compound; case; theory; remark; result
decomposition of SiH2I2* to SiHI2* + H* over Ni/Si-terminated NiSi(111) in the presence of preadsorbed atomic chlorine (6.9 atoms/nm²); 1.16 nm² surface supercell; r2SCAN+rVV10//rev-vdW-DF2; "not checked against measurements; it may split as it lands; the layer rearranges into a higher form than its reference, and a lower one may exist"; reaction energy relative to isolated adsorbed species, without coadsorbate interactions 0.09 eV
surface reaction SiBr2Cl2_ads → SiBrCl2_ads + Br_ads on tetragonal MoSi2(110) terminated by both Mo and Si atoms; -; rev-vdW-DF2; not checked against measurements; reaction energy relative to isolated adsorbed species, without coadsorbate interactions -0.52 eV
otherwise H-terminated Ge(001)-(2×1); "reaction SnH3* + H* → SnH2* + H2(g) (elimination from an adsorbed fragment; the group's H leaves with the other site's H) at the two atoms of one dimer (Ge-SnH3 and Ge-H), surface cell area 2.56 nm²"; RPBE//r2SCAN+rVV10; not checked against measurements; reaction energy to infinitely separated products (best site among those sampled) 0.64 eV
AlN(0001) with adsorbed H; reaction GaCl(g) + H* → GaHCl* (insertion in a surface bond) at a surface Al atom, θ_H = 0.75 ML, cell area 1.00 nm²; RPBE//r2SCAN+rVV10; "not checked against measurements; other bonds change too"; reaction energy relative to the separated reactants -1.36 eV